Simulation summary

r2SCAN meta-GGA predicts that a threefold-coordinated Ga with a dangling bond, bonded to two As and one O, near the interface of Al₂O₃ on the cation-terminated In₀.₅Ga₀.₅As(001) surface (0.5 Å into the In0.5Ga0.5As from interface 1, the upper cation-terminated (001) face of In0.5Ga0.5As against Al2O3, total charge -1, reaction: Ga-H → H in one of that atom's back bonds) (remark: one path at one site in one model; the bonds that change differ from those named; a carrier stays in the bands, so the reacting atoms have another charge; only H's modes are counted, with one too many at the saddle; not checked against measurements) has a forward-barrier shift from zero-point motion with hydrogen of -0.061 eV, a zero-point energy correction to the forward activation energy, with deuterium of -0.043 eV, a ΔZPE of the reverse barrier with hydrogen of -0.045 eV, a ΔZPE‡_rev (D) of -0.032 eV, a ZPE correction to the reaction energy (H) of -0.016 eV and a ZPE(final state) − ZPE(initial state), D isotope of -0.012 eV.
r2SCAN meta-GGA predicts that a regular C-O bond near the SiO₂/4H-SiC(11̄00) interface (0.4 Å into the amorphous SiO2 from interface 1, total charge 0, reaction: C-O + H2O → C-OH + H-O) (remark: one path at one site in one model; may include a change elsewhere in the stack; the reactants have a lower arrangement; the products have a lower arrangement; only H's modes are counted, with one too many at the saddle; not checked against measurements) has a forward-barrier shift from zero-point motion with hydrogen of -0.040 eV, a zero-point energy correction to the forward activation energy, with deuterium of -0.028 eV, a ΔZPE of the reverse barrier with hydrogen of -0.024 eV, a ΔZPE‡_rev (D) of -0.017 eV, a ZPE correction to the reaction energy (H) of -0.016 eV and a ZPE(final state) − ZPE(initial state), D isotope of -0.011 eV.
r2SCAN+rVV10 predicts that a host O atom near the a-Al₂O₃/SnO(001) interface (1.5 Å into the amorphous Al2O3 from interface 2, total charge +1, reaction: O-H → H on another O, sought towards the channel's middle) (remark: one path at one site in one model; only H's modes are counted; not checked against measurements) has a forward-barrier shift from zero-point motion with hydrogen of -0.123 eV, a zero-point energy correction to the forward activation energy, with deuterium of -0.087 eV, a ΔZPE of the reverse barrier with hydrogen of -0.112 eV, a ΔZPE‡_rev (D) of -0.079 eV, a ZPE correction to the reaction energy (H) of -0.011 eV and a ZPE(final state) − ZPE(initial state), D isotope of -0.008 eV.